Simulation summary

Crystal, Space group, System, Method, Result
osmium (Os), "P63/mmc, #194", [10-10] tensile deformation with full transverse and shear relaxation, r2SCAN, "transverse strain (perpendicular to the load and to [-12-10], at 1% tensile strain) -0.2 %; transverse strain (perpendicular to the load and to [-12-10], at 2.5% tensile strain) -0.5 %; transverse strain (perpendicular to the load and to [-12-10], at 5% tensile strain) -1.1 %; transverse strain (perpendicular to the load and to [-12-10], at 7.5% tensile strain) -1.7 %; transverse strain (perpendicular to the load and to [-12-10], at 10% tensile strain) -2.3 %; transverse strain (perpendicular to the load and to [-12-10], at 12.5% tensile strain) -3.0 %"
wolfram (W), "Im-3m, #229", "ordered Rh-for-W substitution (1 per 16 W sites), neutral W15Rh supercell, space group Pm-3m, uniaxial tension along [100], transverse stresses relaxed", r2SCAN, "transverse strain (perpendicular to the load and to [010], at 13.9% tensile strain) -4.4 %; transverse strain (perpendicular to the load and to [010], at 15% tensile strain) -4.8 %; transverse strain (perpendicular to the load and to [010], at 16.2% tensile strain) -5.4 %; transverse strain (perpendicular to the load and to [010], at 17.5% tensile strain) -6.0 %"